First-principles data

PdSe2 [Pa-3], As substituting for Se, 1 in 16 by PET-OMAD-S (machine-learned potential) -> substitution energy E_sub -0.18 eV
TaWS4 [Pm, no. 6], sheet, 2-layer slab by DFT-LDA -> calculated bandgap 0.00 eV
TiSiC2 [P63mc], (10-10) surface, 11.1 Å film by PET-OMat-S (machine-learned potential) -> surface formation energy 1.51 J/m^2
fcc copper (110), 7.5-Å-thick slab by r2SCAN+rVV10 -> surface formation energy 2.14 J/m^2; vs expt.: Cu (Fm-3m): mean surface energy 1.67 J/m² (solid-vapour, used for boundary data at 1065 C)
IrNiCu [P3m1, no. 156] by SCAN -> calculated bandgap 0.00 eV
FeSi-type ZrSb (001), 11.2-Å-thick slab by BLYP -> work function Φ 3.44 eV
γ-Co2Zn11, neutral Co vacancy, Zn-rich limit, 26-atom supercell by MACE-MPA-0 (machine-learned potential) -> defect formation enthalpy ΔHf 0.36 eV
Cr3Si-type triniobium aluminide by DFT (PBEsol) -> DOS within ~0.4 eV of EF 1.318 states/eV per atom